Simulation summary

neptunium iridium silicide (NpIr2Si2) (P4/nmm), +1.5% uniaxial strain along [001] by vdW-DF-cx (remark: not the ground state) => density of states within about 0.2 eV of the Fermi energy 1.746 states/eV per atom, electron spin polarization in an energy window around EF 72.04 %, largest atomic spin magnetic moment 3.378 μ_B